Crystal & Space group & Theory & Density [g/cm³] & Energy above competing phases [meV/atom] & Cohesive energy [eV/atom] \\
\hline
HgCd$_3$Se$_4$ & P$\bar{4}$m2 & r2SCAN+rVV10 & 6.21 & 9 & 2.53 \\